| formula | space group | theory | volume [A^3/atom] |
|---|---|---|---|
| Pd₉Si₂ | Pnma | DFT (r2SCAN) | 14.6 |
| KZr₅O₂N₄ | R-3m | DFT (r2SCAN) | 12.8 |